Computed values

compound	space group	case	experimental value	method	remark	electron affinity (EA) [eV]
ordered Ge₀.₅Si₀.₅O₂ (010)	Cmmm	t_film = 12.4 Å	-	PBE	-	5.70
delta-GaSe	P63mc	sheet, 3 layers	GaSe (phase not stated): electron affinity 3.35 eV	PBE+D3(BJ)	-	4.05
GeHfO₇Sc₂ (010)	Cm	t_film = 13.2 Å	-	BLYP	-	2.65
HfVO₄ (hafnium vanadium oxide)	P2₁	(100) surface, t_film = 4.8 Å	-	r²SCAN	-	4.93
ordered YSc₀.₅In₀.₅N₂ (100)	I4/mmm	t_film = 11.9 Å	-	BLYP	-	2.94
ordered W₀.₅Mo₀.₅Te₂	Pmmn	2D sheet, layer number N = 1	-	HSE06@PBE	-	3.29
W2S3Se	Pm	sheet, 2 layers	-	vdW-DF-cx	doubtful	4.49
AsO₄P	Pnma	2D sheet, 2 monolayers	-	LDA	-	5.05
aluminum monosulfide (AlS)	-	2D sheet	-	LDA	-	4.23
scandium phosphate (ScPO₄)	I4̄	(100) surface, t_film = 5.7 Å	-	r²SCAN	-	2.66
HfSiC2	P3m1	(11-20) surface, 6.7 Å film	-	WC	-	2.66
stishovite (SiO2)	P42/mnm	(100) surface, 8.5 Å film	SiO2 (phase not stated): electron affinity 0.9 eV	PBEsol	-	4.14
gallium phosphate (GaPO₄)	I4̄	(100) surface, t_film = 7.5 Å	-	PBE	-	5.43
MgCuO₂ (magnesium copper oxide)	Pmn2₁	(100) surface, t_film = 6.6 Å	-	PBE	-	5.14
WSSe	R3m	sheet, 2 layers	-	HSE06	doubtful	4.53
rocksalt rubidium fluoride (001)	Fm3̄m	t_film = 14.4 Å	-	r²SCAN	-	0.35
In₂S₂Se (100)	C2	t_film = 9.9 Å	-	rVV10	-	5.19
MoSTe	-	selenium replacing sulfur (Se_{S}) in a sheet, on 1 of 12 sublattice sites	-	HSE06	doubtful	3.30
MgSiO3	C2/m	(100) surface, 20.7 Å film	-	PBEsol	-	3.24
Ga₂AlAs₃ (gallium aluminum arsenide)	P3m1	(112̄0) surface, t_film = 6.0 Å	-	PBEsol	-	4.96
PtS2	P-3m1	sheet, 4 layers	-	HSE06	-	4.81
SnGe2Se2Te	P3m1	(11-20) surface, 4.1 Å film	-	HSEsol	-	3.86
AsBiGaIn (112̄0)	P3m1	t_film = 8.7 Å	-	PBE+D3(BJ)	-	3.77
Al5NP4	Imm2	(100) surface, 7.5 Å film	-	LDA	-	4.40
wurtzite zinc oxide (101̄0)	P6₃mc	t_film = 11.2 Å	electron affinity 4.6 eV (single crystal, (10-10) face, sputtered and annealed, extrapolated to time zero after annealing, ARUPS)	HSE06@PBE	-	4.73
PbSb2O6-type calcium metaantimonate (112̄0)	P3̄1m	t_film = 5.3 Å	-	PBE+D4	-	5.45
magnesium germanium nitride (MgGeN₂)	P3m1	(112̄0) surface, t_film = 4.8 Å	-	RPBE	-	3.95
cadmium oxide (CdO)	-	thin (001)-oriented layer, ca. 12 Å thick, outermost cadmium exchanged for strontium	-	revPBE+D3(BJ)	-	2.21
rocksalt cesium iodide (110)	-	t_film = 8.1 Å	CsI (Pm-3m): electron affinity 0.1 eV	SCAN	-	1.27
ferroelectric orthorhombic hafnia (100)	-	t_film = 5.2 Å	HfO2 (phase not stated): electron affinity 2.7 eV	PBEsol	-	3.37
α-ytterbium dihydride (110)	-	t_film = 7.4 Å	-	HSE06	4f levels left out	1.63
M'-YTaO4	P2/c	(010) surface, 16.3 Å film	-	PBE	-	3.51